Computed values

Crystal, System, Theory, Remark, Result
(100)-(2×1) Si0.5Ge0.5 with one H on each dimer atom, "etch step (*Ge)(*GeH)(*Si)SiH + H2O(g) → (*Ge)(*Si)SiH(OH) + *GeH2 (H2O breaking the Si-Ge dimer bond), initial Si site coordination: 1 H at 1.49 Å + 1 Si at 2.36 Å + 2 Ge at 2.40/2.45 Å, A_cell = 1.22 nm²", RPBE//r2SCAN+rVV10, not checked against measurements; one random arrangement of the alloy, "pre-reaction adsorption energy, negative for a bound state 0.10 eV; ΔE from the separated reactants to the product -0.19 eV; ΔE_rxn (separated reactants → product, most favourable site found) -0.27 eV"
"hydroxylated monoclinic HfO2(-111), with 2.3 terminal OH and 2.3 bridging OH per nm²", "reaction O-H* + SiPh(OMe)3 → O-SiPh(OMe)2* + MeOH (first ligand exchange), 1.31 nm² cell", HSE06-D3(BJ)//r2SCAN+rVV10, not checked against measurements, "adsorption energy prior to reaction, negative for binding -2.46 eV; energy of the separated products relative to the separated reactants -2.27 eV; reaction energy from separated reactants to adsorbed products, before desorption -3.42 eV; E_des of the gaseous product 1.15 eV"
α-cristobalite SiO2(101) with 4.9 single silanols per nm², "reaction O-BCl2* + H → O-BCl* + HCl (ligand's removal by a hydrogen atom; following O-H* + BCl3 → O-BCl2* + HCl; the grafted B is bonded to one O of the surface), 1.63 nm² cell", rev-vdW-DF2//r2SCAN+rVV10, not checked against measurements, "adsorption energy prior to reaction, negative for binding -0.08 eV; energy of the separated products relative to the separated reactants 0.53 eV; reaction energy from separated reactants to adsorbed products, before desorption 0.14 eV; E_des of the gaseous product 0.39 eV"
hydroxylated bixbyite In2O3(111) (3.4 bridging OH nm⁻²), "reaction O-H* + HfCl4 → O-HfCl3* + HCl (first ligand exchange), cell cross-section 1.78 nm² parallel to the surface", r2SCAN+rVV10, not checked against measurements, "adsorption energy prior to reaction, negative for binding -2.72 eV; E(separated products, best site found) − E(separated reactants) -1.21 eV"
"hydroxylated wurtzite ZnO(0001), with 5.6 bridging OH per nm²", "reaction O-H* + Sn(tBu)(NMe2)3 → O-Sn(tBu)(NMe2)2* + HNMe2 (first ligand exchange), 1.08 nm² cell", r2SCAN+rVV10, not checked against measurements; the polar slab has an unscreened field, "adsorption energy prior to reaction, negative for binding -2.03 eV; energy of the separated products relative to the separated reactants -2.05 eV; E(separated products, best site found) − E(separated reactants) -2.23 eV; reaction energy from separated reactants to adsorbed products, before desorption -2.45 eV; E_des of the gaseous product 0.40 eV"
β-Si3N4(0001) bearing 6.0 NH2 groups and 6.0 NH groups per nm², "reaction N-H* + SiPh(OMe)3 → N-SiPh(OMe)2* + MeOH (first ligand exchange), cell cross-section 1.50 nm² parallel to the surface", RPBE//r2SCAN+rVV10, not checked against measurements, "adsorption energy prior to reaction, negative for binding 0.30 eV; energy of the separated products relative to the separated reactants 0.62 eV; E(separated products, best site found) − E(separated reactants) 0.69 eV; reaction energy from separated reactants to adsorbed products, before desorption 0.67 eV; E_des of the gaseous product -0.05 eV"
otherwise hydrogen-terminated 4H-SiC(0001) surface with steps one bilayer high, "reaction C2H4(g) → C2H4* (addition to dangling bonds; one C atom bonds to the bare site) at a bare C atom at a step's edge, co-adsorbed H on an adjacent C, slab supercell with 2.62 nm² surface area per side", ωB97M-V//r2SCAN+rVV10, not checked against measurements, "adsorption energy prior to reaction, negative for binding -0.30 eV; ΔE_rxn from the separated reactants to the product -0.56 eV"
H/AlN(000-1), "reaction SiH4(g) + H* → SiH3* + H2(g) (exchange with a surface group; the molecule's H atom bonds to the surface group's H atom, and the rest of the molecule stays on the surface) at a surface N atom, H on 3 of every 4 surface atoms, 1.00 nm² slab cell", r2SCAN+rVV10, not checked against measurements, "adsorption energy prior to reaction, negative for binding -0.36 eV; energy of the separated products relative to the separated reactants -0.31 eV; reaction energy from separated reactants to adsorbed products, before desorption -0.41 eV; E_des of the gaseous product 0.10 eV"
otherwise H-terminated GaN(0001), "reaction H2(g) + C2H5* → H* + C2H6(g) (exchange with a surface group; the molecule's H atom bonds to the surface group's C atom, and the rest of the molecule stays on the surface) at a surface Ga atom, θ_H = 0.75 ML, neighbouring Ga site occupied by H, cell area 1.05 nm²", RPBE//r2SCAN+rVV10, not checked against measurements, "adsorption energy prior to reaction, negative for binding 0.04 eV; energy of the separated products relative to the separated reactants -0.65 eV; reaction energy from separated reactants to adsorbed products, before desorption -0.46 eV; E_des of the gaseous product -0.19 eV"
clean GaN(10-10) surface, "reaction NH3(g) → NH2* + H* (dissociative adsorption; NH2 goes to the Al atom and H to the N atom) at two bonded surface atoms (bare Al and bare N), cell cross-section 1.32 nm² parallel to the surface", r2SCAN+rVV10, not checked against measurements, "adsorption energy prior to reaction, negative for binding -2.02 eV"
Si(100)-(2×1):F with one F on each dimer atom, "etch step (*Si)2(*SiF)SiF + HF(g) → (*Si)(*SiF)SiF2 + *SiH (HF breaking the Si-Si back bond), simulation cell with a 1.18 nm² cross-section parallel to the surface", RPBE//r2SCAN+rVV10, not checked against measurements, "pre-reaction adsorption energy, negative for a bound state -0.01 eV; ΔE from the separated reactants to the product -0.23 eV"
"Ge(111), with one H on each top Ge atom", "etch step (*Ge)SiHF2 + HF(g) → *GeH + SiHF3(g) (HF breaking the last Si-Ge back bond), 1.25 nm² cell", HSE06-D3(BJ)//r2SCAN+rVV10 with a CCSD(T) cluster correction, not checked against measurements, pre-reaction adsorption energy (negative = favorable) -0.21 eV; ΔE_rxn with reactants and products at infinite separation -1.28 eV; reaction energy from separated reactants to adsorbed products -1.45 eV; desorption energy of the gas-phase product 0.18 eV
CaF2(111), "ligand transfer F* + BCl3 → Cl* + BFCl2, which hands Cl to a top Ca atom (originally bonded to 7 F), simulation cell with a 1.52 nm² cross-section parallel to the surface", HSE06-D3(BJ)//r2SCAN+rVV10, not checked against measurements, "pre-reaction adsorption energy, negative for a bound state -1.46 eV; ΔE (separated reactants → separated products) -0.87 eV; reaction energy from the separated reactants to the adsorbed products, before desorption -1.22 eV; desorption energy (E_des) of the gas-phase product 0.36 eV"
H-covered diamond(111), "reaction H(g) + H* → H2(g) (abstraction by a radical) at a surface C atom, cell cross-section 0.88 nm² parallel to the surface", HSE06-D3(BJ)//r2SCAN+rVV10 with a ωB97M-V cluster correction, not checked against measurements, "adsorption energy prior to reaction, negative for binding 0.09 eV; energy of the separated products relative to the separated reactants -0.05 eV; reaction energy from separated reactants to adsorbed products, before desorption -0.12 eV; E_des of the gaseous product 0.07 eV"
"hydroxylated α-Al2O3(0001), with 15.3 bridging OH per nm²", "reaction O-H* + SiMe3Cl → O-SiMe3* + HCl (first ligand exchange), 1.37 nm² cell", RPBE//r2SCAN+rVV10, not checked against measurements, "adsorption energy prior to reaction, negative for binding 0.18 eV; energy of the separated products relative to the separated reactants 1.26 eV; E(separated products, best site found) − E(separated reactants) 1.14 eV"
"(100) crystal plane of beta-phase ZrF4, as a surface", "ligand transfer F* + SiCl2(CH3)2 → Cl* + SiFCl(CH3)2, which hands Cl to a top Zr atom (originally bonded to 6 F), simulation cell with a 1.54 nm² cross-section parallel to the surface", RPBE//r2SCAN+rVV10, not checked against measurements, "pre-reaction adsorption energy, negative for a bound state 0.42 eV; ΔE (separated reactants → separated products) -0.03 eV; reaction energy from the separated reactants to the adsorbed products, before desorption 0.53 eV; desorption energy (E_des) of the gas-phase product -0.56 eV"
clean GaAs(110), "reaction Al(CH3)3(g) → Al(CH3)2* + CH3* (dissociative adsorption; Al(CH3)2 goes to the Ga atom and CH3 to the As atom) at two top atoms that surface each other across a trough (bare Ga and bare As), 1.35 nm² cell", rev-vdW-DF2//r2SCAN+rVV10, not checked against measurements, "adsorption energy prior to reaction, negative for binding -0.94 eV; ΔE_rxn from the separated reactants to the product 0.09 eV"